First-principles data

At the B2GP-PLYP-D3(BJ)//ωB97X-D3(BJ) level, gaseous SiBr(NMe2)3 (name: bromotris(dimethylamino)silane) (remark: not checked against measurements; the ion is at best metastable) shows an anion vertical detachment energy of 1.71 eV.